Computed values

We ran r2SCAN on Co2 Ni1 Rh1 (I-4m2) and found that its unscreened Drude ħω_p is 6.26 eV, its plasmonic figure of merit −ε′/ε″ at 633 nm is 0.29, its solar-weighted absorptance of an optically thick sample is 30 %, its fraction of daylight transmitted by a 10-nm-thick film is 15 %, its spectral extent of optical hyperbolicity is 0.00 eV and its absorptive part ε_2 of the interband dielectric function averaged from 800 to 2500 nm is 44.